DFT results

With r2SCAN+rVV10, we obtain for Ba3Ta2S8 (space group P2/m) an electron density-of-states effective mass of 0.51 mₑ, a 300 K effective density of conduction-band states N_C of 9.2e+18 cm⁻³, an energy separation between the two lowest conduction bands of 0.31 eV, a m_h* of 1.0 mₑ, a density of states effective mass of holes of 1.0 mₑ and a hole effective density of states (Nv) at 300 K of 2.7e+19 cm⁻³.
With r²SCAN, we obtain for ScRh6As4 (space group P-6m2) a stiffness coefficient c11 of 298 GPa, a stiffness coefficient c12 of 149 GPa, a stiffness coefficient c13 of 156 GPa, a stiffness coefficient c33 of 264 GPa and a stiffness coefficient c44 of 43.6 GPa.
With r²SCAN, we obtain for BaNi5Sn2 (space group Immm) a normalized volume derivative of the magnetic moment, (V/M)(dM/dV) of 21.3 and a K of 93.2 GPa.
Calculations on Dy2Te4O11 (space group C2/c) with r²SCAN yield a VB1–VB2 splitting of 0.15 eV.
Calculations on AuSb2As (space group Pmm2) with r²SCAN yield a zz component of the As electric-field-gradient tensor in its principal axis system of -1.97 ×10²¹ V/m², a quadrupole asymmetry parameter for arsenic of 0.67, a modulus of the arsenic nuclear quadrupole coupling e²Qq/h of 14.8 MHz and a highest pure quadrupole resonance frequency of arsenic of 7.96 MHz.
Calculations on HgRuBr6 (space group C2/m) with r2SCAN+rVV10 shifted to the HSE06 gap yield a calculated energy difference ΔE (absorption onset minus band gap) of 0.16 eV, a direct optical absorption onset E_onset at 10 μm⁻¹ of 1.87 eV, an absorption coefficient at 589 nm from direct transitions of 30 per μm and an ideal PCE at 0.5 μm absorber thickness (direct transitions only) of 26.8 %.
With r²SCAN, we obtain for Ni3InGe2 (space group P6/mmm) a nearest-neighbour Ni–Ge distance of 2.42 Å and a nearest-neighbour Ni–In distance of 2.58 Å.
Calculations on HfNi4Ga3 (space group P4/mmm) with r²SCAN yield an absorption cross section per unit volume of a small sphere in water from 400 to 700 nm of 15 μm²/μm³ and an absorption cross section per unit volume of a small sphere in water from 700 to 1350 nm of 7.3 μm²/μm³.
With r²SCAN, we obtain for La2Cr2C2N (space group C2/m) a volume of 14.5 Å3/atom.
With r2SCAN shifted to the HSE06 gap, we obtain for zinc(II) oxide (space group Pbca) a refractive index extrapolated to infinite wavelength of 1.91, an electronic contribution to the dielectric constant of 3.65, a refractive index at 589 nm of 2.00, an optical birefringence (λ → ∞) of 0.028, a birefringence at a wavelength of 589 nm of 0.054 and a direct optical absorption onset E_onset at 1 μm⁻¹ of 2.60 eV. Experimentally, ZnO (P63mc) has a refractive index of 2.01 (at 633 nm) and an electronic permittivity of 3.7 (optical frequencies). Experimentally, ZnO (zincite, P63mc) has a size of the birefringence of 0.016 (at 589 nm, natural crystal, 99.63% ZnO).
Calculations on CrCo14Ni (space group P4/mmm) with r²SCAN yield a volume of 10.9 Å3/atom.
Calculations on Cu2GeTe2S (space group Imm2) with r²SCAN yield a B_0 of 61 GPa.
With r²SCAN, we obtain for CaAl2F8 (space group C2/c) a B/G ratio of 1.85, a longitudinal acoustic velocity of 5.22 km s⁻¹, a shear sound velocity of 2.93 km s⁻¹, an average speed of sound of 3.26 km s⁻¹, a θ_Debye of 420 K and an amorphous limit of the lattice thermal conductivity of 1.2 W m⁻¹ K⁻¹.
Calculations on C20H14N4 (space group P-1) with r2SCAN+rVV10 yield a conduction-band effective mass of 4.90 mₑ.
With r2SCAN+rVV10, we obtain for La4As2SeS (space group Imma) (remark: metallic, and in good metals electrons carry most of the heat) a B/G ratio of 1.75, a longitudinal acoustic velocity of 4.71 km s⁻¹, a shear sound velocity of 2.68 km s⁻¹, an average speed of sound of 2.98 km s⁻¹, a θ_Debye of 292 K and an amorphous limit of the lattice thermal conductivity of 0.61 W m⁻¹ K⁻¹.
With r²SCAN, we obtain for Zr2NiGa8 (space group P4/mmm) a volume of 16.4 Å3/atom.
Calculations on NaUO2F2 (space group P2_1/c) with r2SCAN+U yield a formation energy of -3.40 eV atom⁻¹.
With r2SCAN+U, we obtain for Ni2Mn3Sb(PO4)6 (space group P1) an E_VBM − E_VBM(opposite spin) of 0.36 eV and an absolute difference between majority- and minority-spin CBM energies of 0.03 eV.
With r²SCAN, we obtain for BaAlGe (space group P2_13) a barium 5p occupation number per atom of 6.0, a centroid of the occupied Ba 5p PDOS (E_F = 0) of -14.04 eV, an aluminum 3p occupation number per atom of 2.3, a centroid of the occupied Al 3p PDOS (E_F = 0) of -3.13 eV, a germanium 4s occupation number per atom of 1.4 and a centroid of the occupied Ge 4s PDOS (E_F = 0) of -8.68 eV.
Calculations on α-copper(II) molybdate (space group P-1) with r²SCAN yield a calculated V(∂E_g^dir/∂V) of 3.98 eV, a normalized volume derivative of the magnetic moment, (V/M)(dM/dV) of 0.08 and a K of 47.7 GPa. Experimentally, CuMoO4 (γ, P-1) has a bulk modulus of 68 GPa (third-order Birch-Murnaghan fit, B' = 3.1, high-pressure powder XRD).
Calculations on Ga4As3N (space group P-43m) with r²SCAN yield an average volume of gallium atoms by Bader partitioning of 14.5 Å³, an average volume of arsenic atoms by Bader partitioning of 27.0 Å³ and an average volume of nitrogen atoms by Bader partitioning of 16.1 Å³.
With HSE06, we obtain for CsMn2SbCl8 (space group R32) a calculated lowest direct bandgap of 3.83 eV and a calculated SOC-corrected band gap of 3.56 eV.
Calculations on BaCaAl4O8 (space group P-31m) with r2SCAN shifted to the HSE06 gap yield a refractive index perpendicular to the c axis at 589 nm of 1.72 and a refractive index n in the crystallographic c direction at λ = 589 nm of 1.71.
Calculations on PdAu6 (space group R-3m) with r²SCAN yield a worst-axis resistivity scaling figure of merit ρ_0 × λ of 11.9 ×10⁻¹⁶ Ω m².
With r²SCAN, we obtain for Mg2PtSi2 (space group P4/mbm) a Pt 5d projected DOS at the Fermi level (states/eV per Pt atom) of 0.18 and a Si 3p projected DOS at the Fermi level (states/eV per Si atom) of 0.21.
Calculations on HfPd9Ag2 (space group P4/mmm) with r²SCAN yield a plasma frequency of 3.98 eV, a square root of the mean-square Fermi velocity of 3.55 ×10⁵ m/s, an interconnect figure of merit ρλ of 13.9 ×10⁻¹⁶ Ω m², a lowest Drude plasma frequency of 3.97 eV, a maximum Drude plasma frequency of 3.99 eV and a best-axis ρλ of 12.8 ×10⁻¹⁶ Ω m².
With HSE06, we obtain for NaCoCrSe3 (space group P2_1/m) a calculated lowest direct bandgap of 1.47 eV.
With r²SCAN, we obtain for VW2B4 (space group Immm) a volume of 9.3 Å3/atom.
With r²SCAN, we obtain for NiPd2Cu (space group P4/mmm) a net magnetization of 0.33 μB per atom.
With r2SCAN+U, we obtain for TlCeCu2Cl8 (space group Cmmm) a net magnetization of 0.00 μB per atom.
With r²SCAN, we obtain for La2Ni9Ga (space group Cmmm) a stiffness coefficient c11 of 210 GPa, a stiffness coefficient c12 of 107 GPa, a stiffness coefficient c13 of 99.5 GPa, a stiffness coefficient c22 of 214 GPa, a stiffness coefficient c23 of 95.5 GPa and a stiffness coefficient c33 of 259 GPa.
With r²SCAN, we obtain for NaEuCr2O8 (space group I-4m2) a m_h (∥ ab) of 31 mₑ and a hole effective mass along c of 27 mₑ.